We ran BEEF-vdW on the Ti2TaZn (110) surface (P4/mmm) (thickness t = 9.1 Å) (remark: doubtful: it includes the strain energy of another functional's geometry) and found that its specific surface energy is 1.99 J m⁻².
We ran LDA on the Ag3CuIn (100) surface (Pnma) (thickness t = 7.0 Å) (remark: doubtful: it includes the strain energy of another functional's geometry) and found that its specific surface energy is 1.31 J m⁻².
When the (010) surface of RuSb (Pnma) (5.7 Å film) is calculated with HSE06 (remark: doubtful: it includes the strain energy of another functional's geometry), the specific surface energy is 1.76 J m⁻².
We ran HSE06 on the Y5SiSe4 (100) surface (I4/m) (thickness t = 9.0 Å) (remark: doubtful: it includes the strain energy of another functional's geometry) and found that its specific surface energy is 0.96 J m⁻².
We ran r²SCAN on the Y6CSe5 (010) surface (C2/m) (thickness t = 17.8 Å) and found that its specific surface energy is 0.87 J m⁻².
We ran GAM on the Ti2Se3 (010) surface (P2_1/m) (thickness t = 7.0 Å) (remark: doubtful: it includes the strain energy of another functional's geometry) and found that its specific surface energy is 0.38 J m⁻².
We ran PBEsol on the Ga5PAs2Sb2 (010) surface (Cm) (thickness t = 6.1 Å) and found that its specific surface energy is 0.67 J m⁻².
When the CuBiO3 (100) surface (Pnma) (thickness t = 13.2 Å) is calculated with r²SCAN (remark: doubtful: it includes the strain energy of another functional's geometry), the specific surface energy is 0.37 J m⁻².
We ran HSE06 on the ThZn4 (100) surface (I4/mmm) (thickness t = 4.2 Å) (remark: doubtful: it includes the strain energy of another functional's geometry) and found that its specific surface energy is 1.26 J m⁻².
We ran SevenNet-l3i5 (machine-learned potential) on the (11-20) surface of BaCaPt2Ga2 (P-3m1) (4.4 Å film) and found that its specific surface energy is 0.59 J m⁻².
We ran HSE06 on the TiAgIn (11-20) surface (P6_3/mmc) (thickness t = 9.3 Å) (remark: doubtful: it includes the strain energy of another functional's geometry) and found that its specific surface energy is 1.20 J m⁻².
We ran HSE06 on the La2ScAg (110) surface (P4mm) (thickness t = 10.0 Å) (remark: doubtful: it includes the strain energy of another functional's geometry) and found that its specific surface energy is 0.74 J m⁻².
We ran MACE-MPA-0 (machine-learned potential) on the Mg2TiAu3 (110) surface (P4/mmm) (thickness t = 8.9 Å) and found that its specific surface energy is 0.93 J m⁻².
We ran PET-MAD-S 1.6 (machine-learned potential) on the Ca4Ag2InGa (11-20) surface (R-3m) (thickness t = 7.8 Å) and found that its specific surface energy is 0.72 J m⁻².
We ran MACE-MPA-0 (machine-learned potential) on the (010) surface of Pt5Pd4 (Immm) (16.5 Å film) and found that its specific surface energy is 1.96 J m⁻².
We ran PBEsol on the Zr4C3P (11-20) surface (R-3m) (thickness t = 5.1 Å) and found that its specific surface energy is 2.97 J m⁻².
When the CsRb4F5 (100) surface (C2/m) (thickness t = 11.6 Å) is calculated with optPBE-vdW (remark: doubtful: it includes the strain energy of another functional's geometry), the specific surface energy is 0.58 J m⁻².
When the CeSiO4 (110) surface (I4_1/amd) (thickness t = 9.9 Å) is calculated with r²SCAN, the specific surface energy is 1.06 J m⁻².
We ran r2SCAN+SOC on the CuInSn2 (110) surface (P4/mmm) (thickness t = 6.8 Å) and found that its specific surface energy is 0.25 J m⁻².
When the TiTa8 (100) surface (I4/mmm) (thickness t = 4.9 Å) is calculated with HSEsol (remark: doubtful: it includes the strain energy of another functional's geometry), the specific surface energy is 2.77 J m⁻².
We ran PBEsol on the Na2ThAs2 (10-11) surface (P-3m1) (thickness t = 17.2 Å) and found that its specific surface energy is 1.41 J m⁻².
We ran EAM (force field) on the (001) surface of Ni3Cu4 (C2/m) (10.4 Å film) and found that its specific surface energy is 1.77 J m⁻².
We ran PET-OMAD-S (machine-learned potential) on the CaY2Cu (110) surface (P4/mmm) (thickness t = 12.4 Å) and found that its specific surface energy is 0.75 J m⁻².
We ran r2SCAN+rVV10 on the (110) surface of TaMn2Ge (Fm-3m) (10.4 Å film) and found that its specific surface energy is 1.85 J m⁻².
We ran HSE06 on the Ti3Zn2O (001) surface (P4_132) (thickness t = 6.7 Å) (remark: doubtful: it includes the strain energy of another functional's geometry) and found that its specific surface energy is 2.02 J m⁻².
We ran r²SCAN on the (010) surface of Pb2FeBiO6 (C2/m) (11.3 Å film) (remark: not the ground state) and found that its specific surface energy is 0.47 J m⁻².
When the (11-20) surface of Mg2Cd3Te5 (R3m) (4.6 Å film) is calculated with r²SCAN, the specific surface energy is 0.27 J m⁻².
When the LaAuAsH (11-20) surface (P3m1) (thickness t = 13.0 Å) is calculated with HSE06 (remark: doubtful: it includes the strain energy of another functional's geometry), the specific surface energy is 0.70 J m⁻².
When the Fe2Pt2Ni3 (100) surface (C2/m) (thickness t = 8.1 Å) is calculated with PBEsol, the specific surface energy is 2.60 J m⁻².
When the Zr2TiN (100) surface (Immm) (thickness t = 4.9 Å) is calculated with r2SCAN+SOC (remark: doubtful: it includes the strain energy of another functional's geometry), the specific surface energy is 2.27 J m⁻².
When the (110) surface of TiV5 (C2/m) (10.9 Å film) is calculated with r2SCAN+rVV10 (remark: doubtful: it includes the strain energy of another functional's geometry), the specific surface energy is 2.84 J m⁻².
We ran r2SCAN+SOC on the Ba3SrPt3 (11-20) surface (R-3) (thickness t = 9.3 Å) and found that its specific surface energy is 0.57 J m⁻².